DFT results

When Pd7Au (Fm-3m) is calculated with PBEsol, the bulk modulus K is 201 GPa.